| formula | space group | system | theory | remark | result | experiment |
|---|---|---|---|---|---|---|
| orthorhombic Cs2S2 | #71 | - | r2SCAN | - | mass per unit volume 3.18 g/cc; energy relative to the most stable decomposition products -55 meV per atom; cohesive energy (E_coh) 2.94 eV per atom | density 3.83 g/cm³ |
| monoclinic SbO(PO4) | #15 | - | HSE06 | without LO-TO splitting | maximum zone-center phonon frequency (no LO-TO splitting) 1139 cm⁻¹ | - |
| Li4Zn(AsO4)2 | P21/c | - | r²SCAN+U | - | Λ50 (r2SCAN+U phonon BTE, 300 K) 98.7 nm; four-phonon contribution to the total scattering rate of heat-carrying phonons at 300 K (BTE, r2SCAN+U) 6.0 % | - |
| trigonal LaSc3(BO3)4 | - | temperature: 100 | HSE06 | - | c-axis lattice thermal conductivity at 100 K from the Boltzmann transport equation with HSE06 14.07 W/(m K) | - |
| orthorhombic Y2TeSe2 | #71 | - | r2SCAN | - | mass per unit volume 4.77 g/cc; energy relative to the most stable decomposition products 9 meV per atom; cohesive energy (E_coh) 5.14 eV per atom | - |
| marcasite-type RuAs2(001) surface | #58 | - | r2SCAN | - | surface energy 1.56 J/m^2 | - |
| cubic La3GdO | #221 | - | r2SCAN | - | formation energy -1.23 eV per atom | - |
| rhombohedral Lu6UO12 | - | - | strained cells' levels (r²SCAN, without spin-orbit coupling) | - | electron deformation potential 0.6 eV | - |
| TaNiB | Cmcm | - | r2SCAN | - | mass per unit volume 12.63 g/cc; energy relative to the most stable decomposition products 31 meV per atom; cohesive energy (E_coh) 6.91 eV per atom; density of states at the Fermi energy 0.33 per eV per atom | - |
| orthorhombic perovskite CdSnO3 | - | - | a photodiode's simulation (drift-diffusion, with HSE06's gap and AMSET on r²SCAN's bands) | - | photodetector bandwidth 10.02 GHz; product of 3 dB bandwidth and QE 10.02 GHz; saturation current density J_sat 2096.0 A/cm²; QE at 193 nm 100 % | - |
| cubic ZrW7(310) surface | #229 | - | r2SCAN | - | surface energy 3.58 J/m^2 | - |
| hexagonal MnPdAs | #189 | - | r2SCAN | - | formation energy -0.43 eV per atom | - |
| Li2PbSiS4 | I-42m | - | strained cells' levels (r²SCAN, without spin-orbit coupling) | - | electron deformation potential 1.3 eV | - |
| trigonal Au2ZnAl2(01-12) surface | #164 | - | r2SCAN | - | vacuum work function 4.38 eV | - |
| Na2CrO4 | Cmcm | - | HSE06 | - | double refraction at 193 nm calculated from HSE06 hybrid-functional bands 0.235; refractive index n at 193 nm from the HSE06 band structure 2.24 | - |
| tetragonal MgGa2GeN4 | #121 | - | r²SCAN+rVV10 | - | net magnetization 0.00 Bohr magnetons per atom | - |